Computed values

When a (0001)-oriented surface of PuNi₅ (space group P6/mmm) (outermost layer PuNi₂, subsurface 3 Ni and, on the other side, outermost layer 3 Ni, subsurface PuNi₂) is calculated with DFT (r2SCAN), the mean surface energy is 2.25 J/m² and the mean tensile surface stress averaged over directions is 1.3 N/m.
When a (101)-oriented surface of Cu₂AlBS₄ (space group I-4) (outermost layer Cu, subsurface S and, on the other side, outermost layer S, subsurface B, S and Al) is calculated with DFT (r2SCAN), the mean surface energy is 0.48 J/m², the empty surface states below conduction bottom is 0.23 eV and the mean tensile surface stress averaged over directions is 0.0 N/m.
We ran DFT (r2SCAN) on a (01-12)-oriented surface of CaAlSiH (space group P3m1) (outermost layer Al, subsurface Si and, on the other side, outermost layer H, subsurface Ca) and found that its mean surface energy is 0.94 J/m² and its mean tensile surface stress averaged over directions is 0.3 N/m.
We ran DFT (r2SCAN) on the (101) surface of ZrVSi (space group P4/nmm) (ending in half a plane of Zr over Zr and, on the other side, ending in half a plane of Zr over V) and found that its mean surface energy is 2.74 J/m² and its mean tensile surface stress averaged over directions is 1.0 N/m.
When a (100)-oriented surface of Mg₂ZnIn (space group P4/mmm) (outermost layer ZnIn, subsurface 2 Mg and, on the other side, outermost layer 2 Mg, subsurface ZnIn) is calculated with DFT (r2SCAN), the mean surface energy is 0.82 J/m² and the mean tensile surface stress averaged over directions is 1.1 N/m.
We ran DFT (r2SCAN) on a (101)-oriented surface of TaW₇ (space group P4/mmm) (outermost layer half a layer of W, subsurface TaW and, on the other side, outermost layer half a layer of W, subsurface 2 W and 2 W) and found that its mean surface energy is 3.91 J/m² and its mean tensile surface stress averaged over directions is 2.5 N/m.
We ran DFT (r2SCAN) on a (0001)-oriented surface of YbHgSn (space group P6₃mc) (outermost layer half a layer of Yb, subsurface Hg and, on the other side, outermost layer half a layer of Yb, subsurface Sn) and found that its mean surface energy is 0.90 J/m² and its mean tensile surface stress averaged over directions is 0.2 N/m.
When a (110)-oriented surface of Y₂Fe₃Si₅ (space group P4/mnc) (outermost layer half a layer of Y, subsurface Si and, on the other side, outermost layer half a layer of Y, subsurface Fe) is calculated with DFT (r2SCAN), the mean surface energy is 1.84 J/m² and the mean tensile surface stress averaged over directions is 1.4 N/m.
When a (10-10)-oriented surface of BaIrSbO₆ (space group P312) (outermost layer half a layer of BaO₂, subsurface Sb and, on the other side, outermost layer half a layer of BaO₂, subsurface Ir) is calculated with DFT (r2SCAN), the mean surface energy is 1.02 J/m² and the mean tensile surface stress averaged over directions is -0.1 N/m.
We ran DFT (r2SCAN) on the (112) surface of Mg5SeS4 (space group I4/mmm) (ending in MgS over MgS, MgS and MgS and, on the other side, ending in MgSe over MgS) and found that its mean surface energy is 0.54 J/m² and its mean tensile surface stress averaged over directions is 1.1 N/m.
We ran DFT (r2SCAN) on a (01-12)-oriented surface of Sc₂TeSe (space group R3m) (outermost layer Te, subsurface Sc and, on the other side, outermost layer Sc, subsurface Se, Sc and Te) and found that its mean surface energy is 0.72 J/m² and its mean tensile surface stress averaged over directions is 0.4 N/m.
When a (001)-oriented surface of BaIn₂Se₄ (space group Fddd) (outermost layer half a layer of Ba, subsurface Se, In₂Se₂, Se, Ba and Se) is calculated with r²SCAN+rVV10, the mean surface energy is 0.53 J/m², the filled surface states above valence top is 0.45 eV and the mean tensile surface stress averaged over directions is -0.1 N/m.